DFT results

* C1 La6 Se5 (#12): r2SCAN+rVV10 Drude plasma energy ħΩ_p 3.57 eV, square root of the mean-square Fermi velocity 5.34 ×10⁵ m/s, ρ0λ product 21.7 ×10⁻¹⁶ Ω m², smallest intraband plasma frequency 3.45 eV, ωp,max 3.68 eV, ρ0λ along the best axis 20.8 ×10⁻¹⁶ Ω m²
* Cl8 Cs1 H2 P1 (#2): r2SCAN+rVV10 formation energy from the elements -1.01 eV/atom
* Cs2USBr5 (I4mm): r2SCAN+U mean atoms-in-molecules (AIM) basin volume for Cs 40.0 Å³, mean atoms-in-molecules (AIM) basin volume for U 18.8 Å³, mean atoms-in-molecules (AIM) basin volume for S 38.3 Å³, mean atoms-in-molecules (AIM) basin volume for Br 40.2 Å³
* Au1 O1 (#12): r2SCAN+rVV10 closest Au–O contact distance 2.02 Å
* ZrMn2BC (Cmcm): DFT (r2SCAN) closest Mn–C contact distance 1.85 Å, closest Mn–B contact distance 2.16 Å, closest Zr–C contact distance 2.38 Å
* Bi2 Li3 Pu1 S6 (#12): DFT (r2SCAN) volume per atom 21.6 Å³ per atom
* Cu1 Ga3 La2 (#25): DFT (r2SCAN) second-order elastic constant C44 31.0 GPa, second-order elastic constant C55 29.8 GPa, second-order elastic constant C66 37.6 GPa
* Ca1 La1 P2 Pd5 (#123): DFT (r2SCAN) imaginary part of the dielectric constant due to interband transitions at 0.5 eV 37, imaginary part of the dielectric constant due to interband transitions at 0.75 eV 41, imaginary part of the dielectric constant due to interband transitions at 1 eV 35, imaginary part of the dielectric constant due to interband transitions at 1.25 eV 30, imaginary part of the dielectric constant due to interband transitions at 1.5 eV 33, imaginary part of the dielectric constant due to interband transitions at 2 eV 18
* Fe4 Pd5 Pt4 (#87): DFT (r2SCAN) Fermi-level density of states g(EF) in the presence of SOC 0.49 per eV per atom
* Au1 Ba1 Sn2 (#63): DFT (r2SCAN) incompressibility 52 GPa
* Au1 Ga1 Mg4 (#123): DFT (r2SCAN) L* value 81, redness (a*) 14, b* coordinate in CIELAB colour space 1, CIELAB chroma C* 14
* potassium hexahydroxostannate (K2Sn(OH)6) (#148): r2SCAN + spin-orbit coupling valence-band spin splitting 0.00 meV, VB spin-splitting coefficient α 0.00 eV Å, conduction-band spin splitting 0.00 meV, spin-splitting parameter α of the conduction band 0.00 eV Å
* Am1 B6 Ba2 O12 (#148): DFT (r2SCAN) hole eff. mass (ab plane) 30 m0
* SnV3S6 (P6322): DFT (r2SCAN) Fermi-level density of states g(EF) in the presence of SOC 0.38 per eV per atom
* Ge1 Ir5 Sc6 (#71): DFT (r2SCAN) formation energy from the elements -1.02 eV/atom
* Sr2Rh2Ga (C2/c): DFT (r2SCAN) second-order elastic constant C46 5.2 GPa
* Se4 Sn2 Sr1 (#23): r2SCAN+rVV10 shifted to the HSE06 gap RI (long-wavelength limit) 3.08, electronic contribution to the dielectric constant 9.51, refractive index at 589 nm 4.58, birefringence in the long-wavelength limit 0.464, Δn(589 nm) 2.179, photon energy hν at the 1 per micron onset of direct absorption 1.84 eV
* SrPt4Ge12 (Im-3): DFT (r2SCAN) 5d orbital population per Pt atom (occupied states) 8.9, occupied Pt 5d band center relative to the Fermi level -3.81 eV, 4s orbital population per Ge atom (occupied states) 1.5, occupied Ge 4s band center relative to the Fermi level -8.17 eV, 4p orbital population per Ge atom (occupied states) 2.6, occupied Ge 4p band center relative to the Fermi level -3.17 eV
* C17H20O (Cc): r2SCAN+rVV10 mean atoms-in-molecules (AIM) basin volume for C 9.5 Å³, mean atoms-in-molecules (AIM) basin volume for H 6.9 Å³, mean atoms-in-molecules (AIM) basin volume for O 12.9 Å³
* As1 Ga1 La1 Ni2 (#129): DFT (r2SCAN) La-5d N(EF) per eV per La atom 0.56, La-4f N(EF) per eV per La atom 0.083, Ni-3d N(EF) per eV per Ni atom 0.61, Ga-4s N(EF) per eV per Ga atom 0.030, Ga-4p N(EF) per eV per Ga atom 0.40, As-4s N(EF) per eV per As atom 0.026
* Ag1 In3 Pd1 Pt1 Y3 (#174): DFT (r2SCAN) unscreened free-carrier plasma energy ħω_p 3.64 eV, minimum unscreened ħω_p over polarizations 2.75 eV, lowest plasmon energy ħω_pl 11.66 eV, negative of the ratio of the real to the imaginary part of the permittivity at 633 nm 0.00, solar absorptance of an opaque sample 43 %, light transmittance τv of a 10 nm layer 24 %
* Y4Pd12Zn (Im-3m): DFT (r2SCAN) density of states at the Fermi level 0.14 per eV per atom
* Bi2 F11 Zn1 (#72): DFT (r2SCAN) computed electronic band gap Eg with SOC included 0.00 eV
* As1 Ca1 K1 O4 (#63): r2SCAN + spin-orbit coupling valence-band spin splitting 0.00 meV, VB spin-splitting coefficient α 0.00 eV Å, conduction-band spin splitting 0.00 meV, spin-splitting parameter α of the conduction band 0.00 eV Å